* tetragonal tantalum gallium antimonide Ta$_{2}$GaSb$_{3}$ [P$\bar{4}$m2], 121Sb Mössbauer spectrum: r2SCAN meta-GGA mean isomer shift against InSb 1.25 mm/s
* hexagonal Y-Pt-In-Sn compound Y$_{3}$PtIn$_{3}$Sn$_{2}$ [P$\bar{6}$2m]: r2SCAN meta-GGA electrons per atom (filled shells, In 5p) 2.2, band centre from the Fermi level (filled shells, In 5p) -3.70 eV, electrons per atom (filled shells, Sn 5s) 1.3, band centre from the Fermi level (filled shells, Sn 5s) -8.18 eV, electrons per atom (filled shells, Sn 5p) 3.0, band centre from the Fermi level (filled shells, Sn 5p) -3.03 eV
* tetragonal SrPd$_{2}$AsP [I4mm]: r2SCAN meta-GGA nearest neighbours (As–P) 2.40 Å, nearest neighbours (Pd–P) 2.46 Å, nearest neighbours (Sr–As) 3.25 Å
* triclinic C$_{13}$H$_{3}$BBr$_{6}$F$_{2}$N$_{2}$S [P$\bar{1}$]: HSE06 hybrid DFT computed least direct gap 1.93 eV, computed band gap with spin-orbit coupling 1.89 eV
* BaSrAgGe3 [Fmmm]: r2SCAN meta-GGA mean Bader charge (Ba) 1.24 e, mean Bader charge (Sr) 1.43 e, mean Bader charge (Ag) -0.52 e, mean Bader charge (Ge) -0.72 e
* PdPt7 [Fm-3m]: r2SCAN meta-GGA volume 15.2 Å³/atom
* monoclinic barium gold zinc nitride Ba$_{2}$AuZnN [P2$_{1}$/m]: r2SCAN+rVV10 resistivity times mean free path along worst axis 41.5 ×10⁻¹⁶ Ω m²
* tetragonal lanthanum cadmium tin hydride LaCdSnH [P4/nmm]: HSE06 hybrid DFT computed band gap 0.00 eV
* Sr2CaMg3Sn4 [P-4m2]: r2SCAN meta-GGA states at Fermi level with spin-orbit coupling 0.30 per eV per atom
* orthorhombic Sr-Ca-Ag compound Sr$_{5}$CaAg$_{2}$ [Immm]: r2SCAN meta-GGA field gradient Vzz (Ca) -0.98 ×10²¹ V/m², field gradient's asymmetry (Ca) 0.87, quadrupole coupling size (Ca) 0.969 MHz, highest NQR line (Ca) 0.191 MHz, field gradient Vzz (Ag) -2.76 ×10²¹ V/m², field gradient's asymmetry (Ag) 0.46
* hexagonal Tm-Ir compound Tm$_{5}$Ir$_{3}$ [P6$_{3}$/mcm]: r2SCAN meta-GGA elastic constant (C11) 154 GPa, elastic constant (C12) 88.8 GPa, elastic constant (C13) 71.8 GPa, elastic constant (C33) 136 GPa, elastic constant (C44) 31.7 GPa
* tetragonal Ti-Ta-Nb-Rh compound TiTaNbRh [P4mm]: r2SCAN meta-GGA nearest neighbours (Ta–Rh) 2.75 Å, nearest neighbours (Ti–Rh) 2.76 Å, nearest neighbours (Ti–Nb) 2.77 Å
* orthorhombic Mg-Ag-Zn-Ga compound MgAgZnGa$_{2}$ [Cmcm]: r2SCAN meta-GGA states at the Fermi level per eV per atom of its element (Ag 4d) 0.055, states at the Fermi level per eV per atom of its element (Zn 3d) 0.009, states at the Fermi level per eV per atom of its element (Ga 4s) 0.089, states at the Fermi level per eV per atom of its element (Ga 4p) 0.33
* orthorhombic yttrium platinum silicide Y$_{3}$Pt$_{2}$Si$_{2}$ [Cmcm]: r2SCAN meta-GGA states at the Fermi level 0.57 per eV per atom
* K3AuBr2 [I4/mmm]: r2SCAN+rVV10 energy above hull 49 meV/atom, cohesive energy 2.95 eV/atom, density 3.73 g/cm³, formation energy with spin-orbit coupling -1.336 eV/atom
* K2NpTaO6 [Fm-3m]: r2SCAN meta-GGA electron density of states mass 8.6 m_e, effective density of conduction states at 300 K 6.3e+20 per cm³, distance to the next conduction band of its spin 0.00 eV, hole mass 2.7 m_e, hole density of states mass 3.5 m_e, effective density of valence states at 300 K 1.6e+20 per cm³